First-principles data

At the r2SCAN level, a Ga atom (bonded to 5 O; 3.42 Å from the defect) at an O vacancy (charge +2; the missing O was bonded to 3 In and 1 Zn; nearest metals In at 2.2 Å, In at 2.3 Å, In at 2.6 Å, Zn at 2.7 Å and Ga at 3.1 Å) in amorphous InGaZnO4 generated with a cooling rate of 3 K/ps (remark: such values missed their lab check; a learned potential made the glass; the sign means little, as η is near 1) shows a quadrupole coupling C_Q of ⁷¹Ga of 21.9 MHz and a field-gradient asymmetry η of 0.92.
At the r2SCAN level, a Ga atom (bonded to 4 O at 1.80 to 1.86 Å) in a-InGaZnO (In:Ga:Zn = 3:1:1) (no defects, quench #2) (remark: such values missed their lab check; a learned potential made the glass) shows a quadrupole coupling C_Q of ⁷¹Ga of 25.5 MHz and a field-gradient asymmetry η of 0.53.